DFT results

formula; symmetry; case; theory; remark; result
kesterite Cu2Se4SnZn; -; face: (0 0 1); r²SCAN; -; "average surface energy of the equilibrium crystal shape 0.44 J/m²; percentage of total facet area from the dominant form in the equilibrium morphology 47 %; flatness of the minimum-surface-energy crystal shape 1; Wulff shape elongation 1.18; degree of sphericity of the equilibrium crystal habit 0.94; nanoparticle formation energy (size 5 nm) -0.394 eV atom⁻¹"
MoN2Y; P-1; -; r²SCAN; -; "average surface energy of the equilibrium crystal shape 1.245 J/m²; percentage of total facet area from the dominant form in the equilibrium morphology 38 %; flatness of the minimum-surface-energy crystal shape 1.12; Wulff shape elongation 1.36; degree of sphericity of the equilibrium crystal habit 0.82; nanoparticle formation energy (size 5 nm) -1.038 eV atom⁻¹"
OZn2Zr4; Fd-3m; -; r²SCAN; -; "average surface energy of the equilibrium crystal shape 1.83 J/m²; percentage of total facet area from the dominant form in the equilibrium morphology 35 %; flatness of the minimum-surface-energy crystal shape 1; Wulff shape elongation 1; degree of sphericity of the equilibrium crystal habit 0.98; nanoparticle formation energy (size 5 nm) -0.814 eV atom⁻¹"
Ta2Si; Pnma; -; r²SCAN; -; "average surface energy of the equilibrium crystal shape 2.578 J/m²; percentage of total facet area from the dominant form in the equilibrium morphology 34 %; flatness of the minimum-surface-energy crystal shape 1.03; Wulff shape elongation 1; degree of sphericity of the equilibrium crystal habit 0.94; nanoparticle formation energy (size 5 nm) -0.250 eV atom⁻¹"
O6SnTi2; P4_2/mnm; -; r²SCAN; -; "average surface energy of the equilibrium crystal shape 0.942 J/m²; percentage of total facet area from the dominant form in the equilibrium morphology 66 %; flatness of the minimum-surface-energy crystal shape 1; Wulff shape elongation 1.75; degree of sphericity of the equilibrium crystal habit 0.85; nanoparticle formation energy (size 5 nm) -2.721 eV atom⁻¹"
zinc-blende CdTe; F-43m; -; r²SCAN+rVV10; -; "average surface energy of the equilibrium crystal shape 0.38 J/m²; flatness of the minimum-surface-energy crystal shape 1; Wulff shape elongation 1; degree of sphericity of the equilibrium crystal habit 0.922; nanoparticle formation energy (size 5 nm) -0.410 eV atom⁻¹"
YTiSbO6; P-31c; -; r²SCAN; -; "average surface energy of the equilibrium crystal shape 1.08 J/m²; percentage of total facet area from the dominant form in the equilibrium morphology 87 %; flatness of the minimum-surface-energy crystal shape 1.16; Wulff shape elongation 1; degree of sphericity of the equilibrium crystal habit 0.911; nanoparticle formation energy (size 5 nm) -2.733 eV atom⁻¹"
Mg3Pd4Si; P4/mmm; -; r²SCAN+rVV10; -; "average surface energy of the equilibrium crystal shape 1.306 J/m²; flatness of the minimum-surface-energy crystal shape 1; Wulff shape elongation 1.01; degree of sphericity of the equilibrium crystal habit 0.92; nanoparticle formation energy (size 5 nm) -0.465 eV atom⁻¹"
Co3Mn2Si; P6_3/mmc; -; r²SCAN; -; "average surface energy of the equilibrium crystal shape 2.18 J/m²; flatness of the minimum-surface-energy crystal shape 1.01; Wulff shape elongation 1; degree of sphericity of the equilibrium crystal habit 0.98; nanoparticle formation energy (size 5 nm) -0.068 eV atom⁻¹"
GaNiZr; P-62m; -; GGA-PBEsol; -; "average surface energy of the equilibrium crystal shape 2.06 J/m²; flatness of the minimum-surface-energy crystal shape 1.1; Wulff shape elongation 1; degree of sphericity of the equilibrium crystal habit 0.96; nanoparticle formation energy (size 5 nm) -0.457 eV atom⁻¹"
Al2CaO4; P2_1; -; r²SCAN; with most of the surface rearranged; "average surface energy of the equilibrium crystal shape 1.431 J/m²; flatness of the minimum-surface-energy crystal shape 1.16"
CoFe6Ge; I4/mmm; -; r²SCAN; -; "average surface energy of the equilibrium crystal shape 2.22 J/m²; flatness of the minimum-surface-energy crystal shape 1.04; Wulff shape elongation 1; degree of sphericity of the equilibrium crystal habit 0.96; nanoparticle formation energy (size 5 nm) 0.139 eV atom⁻¹"
Au2F8Pb; I-4; -; r²SCAN; -; "average surface energy of the equilibrium crystal shape 0.278 J/m²; percentage of total facet area from the dominant form in the equilibrium morphology 39 %; flatness of the minimum-surface-energy crystal shape 1.06; Wulff shape elongation 1; degree of sphericity of the equilibrium crystal habit 0.93; nanoparticle formation energy (size 5 nm) -1.590 eV atom⁻¹"
Al2Ga4O9; C2/m; -; r²SCAN+rVV10; -; "average surface energy of the equilibrium crystal shape 1.25 J/m²; percentage of total facet area from the dominant form in the equilibrium morphology 48 %; flatness of the minimum-surface-energy crystal shape 1.34; Wulff shape elongation 1.14; degree of sphericity of the equilibrium crystal habit 0.836; nanoparticle formation energy (size 5 nm) -2.438 eV atom⁻¹"
AlTa2; I4/mcm; -; r²SCAN; -; "average surface energy of the equilibrium crystal shape 2.45 J/m²; percentage of total facet area from the dominant form in the equilibrium morphology 31 %; flatness of the minimum-surface-energy crystal shape 1; Wulff shape elongation 1.01; degree of sphericity of the equilibrium crystal habit 0.97; nanoparticle formation energy (size 5 nm) 0.116 eV atom⁻¹"
CTeZr3; Pnma; -; r²SCAN+rVV10; -; "average surface energy of the equilibrium crystal shape 1.71 J/m²; percentage of total facet area from the dominant form in the equilibrium morphology 19 %; flatness of the minimum-surface-energy crystal shape 1.04; Wulff shape elongation 1.08; degree of sphericity of the equilibrium crystal habit 0.96; nanoparticle formation energy (size 5 nm) -0.553 eV atom⁻¹"
Ni6TiW; P4/mmm; -; r²SCAN; -; "average surface energy of the equilibrium crystal shape 2.68 J/m²; flatness of the minimum-surface-energy crystal shape 1.05; Wulff shape elongation 1; degree of sphericity of the equilibrium crystal habit 0.95; nanoparticle formation energy (size 5 nm) 0.001 eV atom⁻¹"
Ga2SnTe; I-42d; -; LDA; -; "average surface energy of the equilibrium crystal shape 0.595 J/m²; percentage of total facet area from the dominant form in the equilibrium morphology 43 %; flatness of the minimum-surface-energy crystal shape 1; Wulff shape elongation 1.02; degree of sphericity of the equilibrium crystal habit 0.97; nanoparticle formation energy (size 5 nm) 0.028 eV atom⁻¹"
CSiTi2 MAX phase; -; -; r²SCAN; -; "average surface energy of the equilibrium crystal shape 2.20 J/m²; percentage of total facet area from the dominant form in the equilibrium morphology 47 %; flatness of the minimum-surface-energy crystal shape 1; Wulff shape elongation 1.36; degree of sphericity of the equilibrium crystal habit 0.93; nanoparticle formation energy (size 5 nm) -0.635 eV atom⁻¹"
Hf2TiN2; P63mc; -; r²SCAN; -; "average surface energy of the equilibrium crystal shape 2.021 J/m²; percentage of total facet area from the dominant form in the equilibrium morphology 47 %; flatness of the minimum-surface-energy crystal shape 1; Wulff shape elongation 1.27; degree of sphericity of the equilibrium crystal habit 0.94; nanoparticle formation energy (size 5 nm) -1.318 eV atom⁻¹"
Ti4GaN2; P63/mmc; -; r²SCAN; -; "average surface energy of the equilibrium crystal shape 2.025 J/m²; percentage of total facet area from the dominant form in the equilibrium morphology 60 %; flatness of the minimum-surface-energy crystal shape 1; Wulff shape elongation 1.21; degree of sphericity of the equilibrium crystal habit 0.92; nanoparticle formation energy (size 5 nm) -1.136 eV atom⁻¹"
Fe3Pd4; I4/mmm; -; r²SCAN; -; "average surface energy of the equilibrium crystal shape 1.733 J/m²; percentage of total facet area from the dominant form in the equilibrium morphology 37 %; flatness of the minimum-surface-energy crystal shape 1.22; Wulff shape elongation 1; degree of sphericity of the equilibrium crystal habit 0.95; nanoparticle formation energy (size 5 nm) 0.056 eV atom⁻¹"
AlCdPd2; Fm-3m; -; r²SCAN; -; "average surface energy of the equilibrium crystal shape 1.169 J/m²; flatness of the minimum-surface-energy crystal shape 1; Wulff shape elongation 1; degree of sphericity of the equilibrium crystal habit 0.92; nanoparticle formation energy (size 5 nm) -0.468 eV atom⁻¹"
BeTe2Zn; I-42d; -; r²SCAN+rVV10; -; "average surface energy of the equilibrium crystal shape 0.50 J/m²; percentage of total facet area from the dominant form in the equilibrium morphology 66 %; flatness of the minimum-surface-energy crystal shape 1; Wulff shape elongation 1; degree of sphericity of the equilibrium crystal habit 0.905; nanoparticle formation energy (size 5 nm) -0.387 eV atom⁻¹"
ZrTa3N6; P21/m; -; r²SCAN; -; "average surface energy of the equilibrium crystal shape 1.99 J/m²; percentage of total facet area from the dominant form in the equilibrium morphology 25 %; flatness of the minimum-surface-energy crystal shape 1.05; Wulff shape elongation 1.01; nanoparticle formation energy (size 5 nm) -1.195 eV atom⁻¹"
La3OPb; Pm-3m; -; r²SCAN+rVV10; -; "average surface energy of the equilibrium crystal shape 1.05 J/m²; flatness of the minimum-surface-energy crystal shape 1; Wulff shape elongation 1; degree of sphericity of the equilibrium crystal habit 0.97; nanoparticle formation energy (size 5 nm) -1.451 eV atom⁻¹"
N4TaTi4; I4/m; -; GGA-PBEsol; -; "average surface energy of the equilibrium crystal shape 1.81 J/m²; percentage of total facet area from the dominant form in the equilibrium morphology 65 %; flatness of the minimum-surface-energy crystal shape 1.09; Wulff shape elongation 1; degree of sphericity of the equilibrium crystal habit 0.81; nanoparticle formation energy (size 5 nm) -1.525 eV atom⁻¹"
pseudobrookite MgO5Ti2; -; -; r²SCAN; -; "average surface energy of the equilibrium crystal shape 0.894 J/m²; percentage of total facet area from the dominant form in the equilibrium morphology 51 %; flatness of the minimum-surface-energy crystal shape 1; Wulff shape elongation 1.14; degree of sphericity of the equilibrium crystal habit 0.86; nanoparticle formation energy (size 5 nm) -3.186 eV atom⁻¹"
HfN4Zr4; C2/m; -; r²SCAN+rVV10; -; "average surface energy of the equilibrium crystal shape 1.93 J/m²; percentage of total facet area from the dominant form in the equilibrium morphology 54 %; flatness of the minimum-surface-energy crystal shape 1.03; Wulff shape elongation 1.01; degree of sphericity of the equilibrium crystal habit 0.85; nanoparticle formation energy (size 5 nm) -1.589 eV atom⁻¹"
ClK3Te; Pnma; -; r²SCAN+rVV10; with most of the surface rearranged; "average surface energy of the equilibrium crystal shape 0.25 J/m²; percentage of total facet area from the dominant form in the equilibrium morphology 64 %; flatness of the minimum-surface-energy crystal shape 1.02; Wulff shape elongation 1.03; degree of sphericity of the equilibrium crystal habit 0.92; nanoparticle formation energy (size 5 nm) -1.522 eV atom⁻¹"
CNTi4; Imma; -; r²SCAN; -; "average surface energy of the equilibrium crystal shape 2.043 J/m²; flatness of the minimum-surface-energy crystal shape 1.05; Wulff shape elongation 1.03; degree of sphericity of the equilibrium crystal habit 0.88; nanoparticle formation energy (size 5 nm) -0.850 eV atom⁻¹"
BaCrF4; I4/mcm; -; GGA-PBEsol; -; "average surface energy of the equilibrium crystal shape 0.40 J/m²; percentage of total facet area from the dominant form in the equilibrium morphology 40 %; flatness of the minimum-surface-energy crystal shape 1.16; Wulff shape elongation 1; degree of sphericity of the equilibrium crystal habit 0.89; nanoparticle formation energy (size 5 nm) -2.982 eV atom⁻¹"